Within r2SCAN molecular dynamics, the F primary knock-on atom (PKA) in aluminum fluoride (α-AlF3, CN 2 (Al), 176-atom box at 0 K, [0.7 0.3 -1 0.95] recoil 28° from the nearest neighbour bond, impact parameter 0.8 Å on the F atom 5.0 Å away along the path) is found to have a maximum kinetic energy of any atom other than the PKA at a recoil energy of 35.7 eV of 9.0 eV, a maximum kinetic energy of any atom other than the PKA at a recoil energy of 39.1 eV of 9.7 eV and a maximum kinetic energy of any atom other than the PKA at a recoil energy of 42.8 eV of 10.5 eV.
Within r2SCAN molecular dynamics, the Si primary knock-on atom (PKA) in disilicon dinitride oxide (sinoite structure, c < b < a, PKA bonded to 3 N and 1 O, 200-atom cell, 0 K, recoil along [-0.25 0.69 1], 46° from the nearest bond direction, impact parameter 0.5 Å to the O atom 3.3 Å ahead) is found to have a maximum kinetic energy of any atom other than the PKA at a recoil energy of 35.7 eV of 4.9 eV, a maximum kinetic energy of any atom other than the PKA at a recoil energy of 42.8 eV of 8.1 eV, a maximum kinetic energy of any atom other than the PKA at a recoil energy of 46.9 eV of 10.4 eV and a maximum kinetic energy of any atom other than the PKA at a recoil energy of 51.4 eV of 13.0 eV.